orthorhombic Be2O5Zn3 [Imm2, #44] by PBEsol → E_f -1.95 eV per atom